DFT results

formula & symmetry & case & experimental value & method & remark & result \\
\hline
delafossite CuGaO2 & R-3m & neutral O vacancy, O-rich & - & r2SCAN & - & E$_{f}$ 5.00 eV \\
silver cadmium aluminum sulfide (AgCd$_{2}$AlS$_{4}$) & Pmn2$_{1}$ & - & - & HSE06 & - & calculated smallest direct band-gap energy E$_{g}$,dir 2.65 eV; calculated electronic band gap E$_{g}$ with SOC included 2.64 eV \\
antiperovskite MgCo$_{3}$C & - & - & - & r2SCAN & - & E$_{form}$ 0.05 eV/atom \\
titanium nitride (Ti$_{5}$N$_{2}$) & C2/c & - & - & r2SCAN & - & B$_{0}$ 183 GPa \\
Ge$_{2}$P$_{2}$Se$_{6}$ & P2$_{1}$/c & - & - & HSE06+D3 & - & net spin moment 0.00 Bohr magnetons per atom \\
lanthanum aluminum carbide (La$_{3}$AlC) & Imma & - & - & r2SCAN & - & net spin moment 0.00 Bohr magnetons per atom \\
hafnium zirconium tungsten carbide (HfZr$_{2}$WC$_{4}$) & R$\bar{3}$m & (10$\bar{1}$7)-oriented surface & - & r2SCAN & perhaps lowered by a distortion & surface energy 2.54 J/m^2 \\
cesium zinc beryllium telluride (Cs$_{2}$Zn$_{2}$BeTe$_{4}$) & Ibam & - & - & r2SCAN & - & ρ 5.04 g/cc; formation energy with respect to competing phases 8 meV atom⁻¹; cohesive energy of the solid 2.74 eV/atom \\
La$_{8}$Ti$_{7}$IrNb$_{7}$MoO$_{48}$ & P1 & - & - & r2SCANh & - & calculated electronic band gap E$_{g}$ with SOC included 1.45 eV; ρ 5.79 g/cc; formation energy with respect to competing phases 15 meV atom⁻¹ \\
Ta$_{2}$CTe$_{2}$ & R$\bar{3}$m & - & - & rev-vdW-DF2 & - & net spin moment 0.00 Bohr magnetons per atom \\
indium gallium aluminum arsenide (In$_{2}$Ga$_{3}$AlAs$_{6}$) & P1 & - & - & r2SCAN+rVV10 & - & formation energy with respect to competing phases 12 meV atom⁻¹ \\
Li$_{2}$Al$_{7}$O$_{2}$N$_{6}$F & I$\bar{4}$m2 & - & - & r2SCAN & - & Wulff-averaged surface energy 1.73 J/m^2; relative area of the most exposed facet family in the Wulff construction 42 %; flatness of the Wulff construction 1.99; degree of elongation of the equilibrium particle shape 1; sphericity (Wulff construction) 0.83; E$_{form}$ (5 nm NP) -1.902 eV/atom \\
CuAlSi$_{2}$As$_{4}$ & P$\bar{4}$2m & - & - & HSE06 & - & calculated smallest direct band-gap energy E$_{g}$,dir 0.86 eV \\
palladium antimonide (Pd$_{20}$Sb$_{7}$) & R$\bar{3}$ & - & density = 11.3 g/cm³ (rhombohedral, X-ray diffraction) & r2SCAN & - & ρ 11.05 g/cc; formation energy with respect to competing phases -5 meV atom⁻¹; cohesive energy of the solid 4.14 eV/atom; N(E$_{F}$) 0.34 per eV per atom \\
magnesium gallium sulfide (Mg$_{11}$Ga$_{18}$S$_{36}$) & P1 & - & - & r2SCAN & - & E$_{form}$ -1.07 eV/atom \\
Mg(NH2)F & Pmm2 & - & - & r2SCAN & - & E$_{form}$ -1.49 eV/atom \\
calcium tin telluride (Ca$_{3}$SnTe$_{4}$) & Pm$\bar{3}$m & - & - & r2SCAN+rVV10 & - & average volume per atom 31.9 Å³/atom \\
RbAlO2 & Fd-3m & (100) surface & - & r2SCAN & - & surface energy 1.23 J/m^2 \\
barium tungsten oxide (Ba$_{5}$W$_{4}$O$_{15}$) & P6$_{3}$/mmc & - & - & r2SCAN+rVV10 & - & net spin moment 0.00 Bohr magnetons per atom \\
Cs2CuSbO4 & P21/m & - & - & r2SCAN & - & G 6 GPa; E 17 GPa \\
La3ScO6 & R-3 & - & - & r2SCAN & - & calculated energy band gap 4.52 eV \\
NaAlTeS & C2/c & - & - & HSE06 & - & calculated smallest direct band-gap energy E$_{g}$,dir 3.02 eV; calculated electronic band gap E$_{g}$ with SOC included 2.87 eV \\
FeCr(PO$_{4}$)$_{2}$ & C2/m & - & - & r2SCAN+U & - & ρ 3.90 g/cc; formation energy with respect to competing phases 4 meV atom⁻¹ \\
FeC3 & Immm & - & - & r2SCAN & the magnetic order is undecided & maximum local magnetic moment 2.75 μB; J$_{s}$ 0.83 T; unsigned degree of spin polarisation at E$_{F}$ 25 %; energetic preference for ferromagnetism over the lowest-lying alternative ordering 0.0 meV per magnetic atom \\
CsLiPt8Cd2In13 & P4/nmm & - & - & r2SCAN & - & E$_{form}$ -0.54 eV/atom \\
Bi$_{8}$In$_{3}$IrTa$_{3}$AsO$_{28}$ & P1 & (1$\bar{1}$1)-oriented surface & - & r2SCAN & perhaps lowered by a distortion & surface energy 0.83 J/m^2 \\
CsRh3PtGe3 & Cmmm & - & - & r2SCAN & - & net spin moment 0.00 Bohr magnetons per atom \\
yttrium platinum telluride (Y$_{2}$PtTe$_{2}$) & P$\bar{3}$m1 & - & - & r2SCAN+rVV10 & - & G 7 GPa; E 18 GPa \\
Ta$_{8}$SbS & P4mm & - & - & r2SCAN & - & net spin moment 0.00 Bohr magnetons per atom \\
InHF$_{2}$ & Pnma & - & - & G0W0@r2SCAN & - & calculated G0W0 band gap 4.70 eV \\
zinc indium chromium nitride (Zn$_{3}$In$_{36}$CrN$_{40}$) & Pm & - & - & r2SCAN & - & average volume per atom 15.3 Å³/atom \\
Os2Si2TeSe & P21 & (102) surface & - & PBEsol & - & work function φ 4.82 eV \\